formula  space group  system  method  result  experimental value
tetragonal PdLaSe  P4/nmm  -  DFT-r2SCAN  net moment 0.0 μB/atom  -
cubic ReNb3  Fm-3m  (331) slab  DFT-r2SCAN  work function 4.1 eV  -
monoclinic Hf2Cu3NaO6  C2/m  -  DFT-r2SCAN  holes' distance to the next band at their edge 0.05 eV  -
SrFeO4  P21/c  -  r2SCAN+U  energy of formation -1.7 eV/atom  -
AlHf7Ge15AsO48  P1  no spin  DFT-r2SCAN  density 5.40 g/cm³; cohesive energy 5.73 eV/atom  -
monoclinic HgAg2GeSe3S  Cm  -  HSE06 with spin-orbit coupling where it matters, at 300 K  density-of-states mass of the holes in HSE06 0.64 mₑ  -
tetragonal InCaN  P4/nmm  V_{N}^0 center  r2SCAN+rVV10  change of the net moment by a vacancy 0.00 μB  -
orthorhombic InBiBa2S5  Pnma  -  r2SCAN+rVV10  density 5.00 g/cm³; energy above competing phases 50 meV/atom; cohesive energy 4.25 eV/atom  InBiBa2S5 (Cmc21): density 5.118 g/cm³ (single crystal, 293 K, X-ray density, single-crystal X-ray diffraction)
monoclinic Al2GaZn4Li3Si10S10  Cm  -  DFT-HSE06  calculated least direct gap 1.17 eV  -
cubic RuNbAs  F-43m  -  HSEsol  net moment 0.0 μB/atom  -
hexagonal Ta2S3  P-62m  -  DFT-r2SCAN  volume 18 Å³/atom  -
orthorhombic GaAc2N3  Cmcm  -  r2SCAN+rVV10  net moment 0.0 μB/atom  -
trigonal InYN2  P3m1  -  DFT-r2SCAN  net moment 0.0 μB/atom  -
tetragonal ZrSiTe  P4/nmm  -  DFT-PBEsol  net moment 0.0 μB/atom  -
trigonal V2C  P-3m1  -  DFT-r2SCAN  bulk modulus 236 GPa  -
Fe2Co3Pd5  P4/mmm  (103) surface  DFT-r2SCAN  work function 4.6 eV  -